1. LaAcN2 [Cm], no spin: r²SCAN+rVV10 density 8.24 g/cm^3, crystal binding energy relative to isolated atoms 5.88 eV/atom